Computed values

Compound, Case, Functional, "d_min(C–Mo), adsorbate C to surface Mo [Å]", "d_min(O–Mo), adsorbate O to surface Mo [Å]", r(C–O) within the adsorbate [Å]
CO adsorbed on the Mo(110) surface with 8.9 preadsorbed CO per nm², supercell area of 1.12 nm², rev-vdW-DF2, 2.00, 2.25, 1.24